Calculated properties

When Sn4TiS4Se6 (P3m1) (+1.5% biaxial strain in the (0001) plane) is calculated with SevenNet-l3i5+D3(BJ) (machine-learned potential), the lowest optical phonon at the zone centre (negative if imaginary) is 13.80 cm⁻¹.